Q: What does r²SCAN+U give for Ca2CoF6 in P21/c?
A: The isochoric specific heat at 298 K is 0.770 J/(g K).

Q: What does DFT (r2SCAN) give for Al2CS in P-4m2?
A: The isochoric specific heat at 298 K is 0.742 J/(g K).